Calculated properties

Crystal	Space group	System	Theory	Remark	Result
YScTa2O8	P2	-	DFT-PBEsol	-	lattice constant a 4.956 Å; lattice constant b 5.646 Å; lattice constant c 5.174 Å
ZrSSe	P3m1	nanosheet, 2 layers	HSE06@PBE	doubtful	electron affinity 4.82 eV
ordered Hf0.5Ti0.5C	P4/mmm	W at the Ti position, 1 in 8	WC	-	density of states within about 0.4 eV of the Fermi level 0.206 states/eV per atom
ordered Na0.5Li0.5O4Cl	Amm2	-	DFT-PBE	doubtful	hole mass (harmonic mean over directions) 4.552 m_e
TiVO4	Cmmm	(010) surface, 6.6 Å film	vdW-DF2	doubtful: it includes the strain energy of another functional's geometry	surface energy 0.39 J/m²
BiIn2SbTe6	-	neutral In vacancy (site 2 of 2) in a sheet, 20-atom cell	DFT-PBE	doubtful: the moment doesn't fit the electron count, so bands are partly filled on this k-mesh	net spin moment of the cell 0.534 μB; largest spin moment on one atom 0.025 μB
TiCu2Al	P4mm	-	DFT-PBE	-	elastic constant C13 120.7 GPa; elastic constant C33 128.9 GPa; elastic constant C44 95.09 GPa; Poisson's ratio (Hill average) 0.352; longitudinal speed of sound in a polycrystal 5.482 km/s; transverse speed of sound in a polycrystal 2.620 km/s
(11-20) ordered MgS0.5Se0.25Te0.25 surface	P3m1	8.4 Å film	DFT-HSE06	-	theoretical smallest direct gap 3.363 eV
Ca2ZnCdO4	P-42m	-	vdW-DF2	doubtful: the cell and its end members may not have kept one structure	energy of mixing from ZnCd3O4 and Ca3ZnO4 in the P-43m structure -24.47 meV/atom
GaAl5As6	Pmm2	Sb at the As position (site 2 of 4), 1 in 12	DFT-PBEsol	-	lattice constant a 4.044 Å; lattice constant b 12.14 Å; lattice constant c 5.709 Å; mean distance from the doped site to its 4 nearest neighbours 2.604 Å; change in volume per atom 2.053 %
lutetium(III) fluoride	P-3m1	-	DFT-HSE06	-	theoretical band gap 9.40 eV
MgCdTe2	P3m1	As substituting for Te (next to 3 Cd and 1 Mg), 1 in 18	DFT-r2SCAN	-	substitution energy 1.82 eV